First-principles data

When CaLa3Pt3 (R-3) is calculated with r2SCAN, the ε_1 at 633 nm is -2.6 and the imaginary part of the relative permittivity at 633 nm is 10.
We ran r2SCAN on Au3MgSc2 (P4/mmm) and found that its ε_1 at 633 nm is -7.8 and its imaginary part of the relative permittivity at 633 nm is 11.
When Cr2RhPt (I-4m2) is calculated with r2SCAN, the ε_1 at 633 nm is -5.0 and the imaginary part of the relative permittivity at 633 nm is 33.
When Ti3SbN (C2/m) is calculated with r2SCAN, the ε_1 at 633 nm is 2.2 and the imaginary part of the relative permittivity at 633 nm is 23.
When La3Ni4Zn2 (C2/m) is calculated with r2SCAN, the ε_1 at 633 nm is -0.46 and the imaginary part of the relative permittivity at 633 nm is 20.
When MgRh8Y3 (R3m) is calculated with r2SCAN, the ε_1 at 633 nm is -14 and the imaginary part of the relative permittivity at 633 nm is 26.
We ran r2SCAN on CaIn2Pt4Y (P-6m2) and found that its ε_1 at 633 nm is -3.7 and its imaginary part of the relative permittivity at 633 nm is 12.
When Au2HfSc (P4/mmm) is calculated with r2SCAN, the ε_1 at 633 nm is -3.1 and the imaginary part of the relative permittivity at 633 nm is 8.8.